Computed values

Calculations on AlSb(110)/Mg$_{2}$PN$_{3}$(100) with r²SCAN+rVV10 with HSE06 band edges yield a valence offset (film less substrate) of 1.85 eV and a conduction offset (film less substrate) of -1.75 eV.

Calculations on P4/nmm Bi2OS2(001) on Pm-3m KMgH3(100) with r²SCAN+rVV10 with HSE06 band edges yield a valence offset (film less substrate) of 0.0177 eV and a conduction offset (film less substrate) of -2.66 eV.

With r²SCAN+rVV10 with HSE06 band edges, we obtain for Fddd Sc2Se3(001) on Fm-3m CdF2(110) a valence offset (film less substrate) of 5.00 eV and a conduction offset (film less substrate) of 1.02 eV.

With r²SCAN+rVV10 with HSE06 band edges, we obtain for Li$_{2}$Te(111)/MoSe$_{2}$(0001) a valence offset (film less substrate) of 0.892 eV and a conduction offset (film less substrate) of 2.41 eV.

With r²SCAN+rVV10 with HSE06 band edges, we obtain for hexagonal MoTe$_{2}$(0001)/CdCN$_{2}$(11$\bar{2}$0) a valence offset (film less substrate) of 0.0633 eV and a conduction offset (film less substrate) of -2.33 eV.

With r²SCAN+rVV10 with HSE06 band edges, we obtain for ZnIn$_{2}$Te$_{4}$(100)/Cs$_{2}$HgO$_{2}$(001) a valence offset (film less substrate) of -0.379 eV and a conduction offset (film less substrate) of -2.34 eV.

With r²SCAN+rVV10 with HSE06 band edges, we obtain for SrTiN$_{2}$(001)/Cu$_{2}$CdSnTe$_{4}$(001) a valence offset (film less substrate) of 0.0280 eV and a conduction offset (film less substrate) of 1.43 eV.

With r²SCAN+rVV10 with HSE06 band edges, we obtain for RbLaO$_{2}$(0001)/t-HfO$_{2}$(101) a valence offset (film less substrate) of 5.20 eV and a conduction offset (film less substrate) of 3.64 eV.

Calculations on P42/mnm SnO2(100) on P21/c LaTaO4(100) with r²SCAN+rVV10 with HSE06 band edges yield a valence offset (film less substrate) of -0.227 eV and a conduction offset (film less substrate) of -2.37 eV.

Calculations on BaTe(100)/SiO$_{2}$(001) [P4$_{1}$2$_{1}$2] with r²SCAN+rVV10 with HSE06 band edges yield a valence offset (film less substrate) of 4.05 eV and a conduction offset (film less substrate) of -1.47 eV.

Calculations on NdBO$_{3}$(101)/SrO(100) with r²SCAN+rVV10 with HSE06 band edges (remark: 4f levels left out) yield a valence offset (film less substrate) of -0.513 eV and a conduction offset (film less substrate) of 1.14 eV.

Calculations on I4/mmm Ca4As2O(101) on R-3c Al2O3(01-12), fit 2 with r²SCAN+rVV10 with HSE06 band edges yield a valence offset (film less substrate) of 4.44 eV and a conduction offset (film less substrate) of -1.90 eV.

Calculations on ZnTiO$_{3}$(0001)/Ge$_{2}$Sb$_{2}$Te$_{5}$(0001) with r²SCAN+rVV10 with HSE06 band edges yield a valence offset (film less substrate) of -1.60 eV and a conduction offset (film less substrate) of 2.83 eV.

With r²SCAN+rVV10 with HSE06 band edges, we obtain for AlP(111)A/RbLaO$_{2}$(0001), coincidence cell 3 a valence offset (film less substrate) of -1.09 eV and a conduction offset (film less substrate) of -3.57 eV.

With r²SCAN+rVV10 with HSE06 band edges, we obtain for cubic GeTe(100)/Hg$_{3}$S$_{2}$Cl$_{2}$(100) a valence offset (film less substrate) of 2.34 eV and a conduction offset (film less substrate) of -0.454 eV.

Calculations on BaAgSb(10$\bar{1}$0)/MgO(100) with r²SCAN+rVV10 with HSE06 band edges yield a valence offset (film less substrate) of 3.38 eV and a conduction offset (film less substrate) of -2.96 eV.

With r²SCAN+rVV10 with HSE06 band edges, we obtain for SiGe(110)/MgSiN$_{2}$(100) a valence offset (film less substrate) of 2.75 eV and a conduction offset (film less substrate) of -1.83 eV.

Calculations on Sm$_{2}$O$_{2}$S(01$\bar{1}$1)/AlInN$_{2}$(100) [wurtzite (11-20)] with r²SCAN+rVV10 with HSE06 band edges (remark: 4f levels left out) yield a valence offset (film less substrate) of -0.619 eV and a conduction offset (film less substrate) of 0.799 eV.

With r²SCAN+rVV10 with HSE06 band edges, we obtain for R-3m GeSb2Te4(0001) on C2/c SrSiO3(10-1) a valence offset (film less substrate) of 3.50 eV and a conduction offset (film less substrate) of -2.73 eV.

Calculations on SiO$_{2}$(110) [I$\bar{4}$2d]/ferroelectric orthorhombic HfO$_{2}$(100) with r²SCAN+rVV10 with HSE06 band edges yield a valence offset (film less substrate) of -1.21 eV and a conduction offset (film less substrate) of 0.580 eV.

With r²SCAN+rVV10 with HSE06 band edges, we obtain for AgAlS$_{2}$(101)/tetragonal BaTiO$_{3}$(110), coincidence cell 2 a valence offset (film less substrate) of 2.41 eV and a conduction offset (film less substrate) of 2.32 eV.

Calculations on orthorhombic perovskite BaTiO$_{3}$(100)/Si(110), coincidence cell 4 with r²SCAN+rVV10 with HSE06 band edges yield a valence offset (film less substrate) of -2.53 eV and a conduction offset (film less substrate) of -0.131 eV.

With r²SCAN+rVV10 with HSE06 band edges, we obtain for I4/mcm SrS2(112) on Pnma LaYO3(100) a valence offset (film less substrate) of 1.84 eV and a conduction offset (film less substrate) of -2.14 eV.

Calculations on As$_{2}$O$_{5}$(100)/BaSnO$_{3}$(100) with r²SCAN+rVV10 with HSE06 band edges yield a valence offset (film less substrate) of -1.71 eV and a conduction offset (film less substrate) of -0.506 eV.

With r²SCAN+rVV10 with HSE06 band edges, we obtain for ZnAl$_{2}$Se$_{4}$(100)/GaP(100) a valence offset (film less substrate) of -1.74 eV and a conduction offset (film less substrate) of -0.723 eV.

With r²SCAN+rVV10 with HSE06 band edges, we obtain for As$_{2}$Te$_{3}$(001)/BaWO$_{4}$(112) a valence offset (film less substrate) of 3.14 eV and a conduction offset (film less substrate) of -2.41 eV.

With r²SCAN+rVV10 with HSE06 band edges, we obtain for B$_{6}$O(10$\bar{1}$1)/TiO$_{2}$(101) [P4$_{2}$/mnm], coincidence cell 2 a valence offset (film less substrate) of 1.47 eV and a conduction offset (film less substrate) of 0.901 eV.

With r²SCAN+rVV10 with HSE06 band edges, we obtain for MgBe$_{2}$N$_{2}$(0001)/CaNb$_{2}$O$_{4}$(010) a valence offset (film less substrate) of -4.54 eV and a conduction offset (film less substrate) of -1.21 eV.

Calculations on trigonal GeO$_{2}$(10$\bar{1}$0)/BaSiN$_{2}$(010) with r²SCAN+rVV10 with HSE06 band edges yield a valence offset (film less substrate) of -3.95 eV and a conduction offset (film less substrate) of -2.65 eV.

Calculations on LaVO$_{4}$(001)/Ta$_{2}$O$_{5}$(111) with r²SCAN+rVV10 with HSE06 band edges yield a valence offset (film less substrate) of -1.03 eV and a conduction offset (film less substrate) of -0.594 eV.

Calculations on P-4m2 Si3Ge(110) [diamond structure (100)] on Amm2 BaTiO3(100), fit 2 with r²SCAN+rVV10 with HSE06 band edges yield a valence offset (film less substrate) of 2.79 eV and a conduction offset (film less substrate) of 0.0987 eV.

Calculations on ScAlN$_{2}$(110) [wurtzite (10-10)]/InGaP$_{2}$(100) [zincblende (110)] with r²SCAN+rVV10 with HSE06 band edges yield a valence offset (film less substrate) of -1.40 eV and a conduction offset (film less substrate) of 1.03 eV.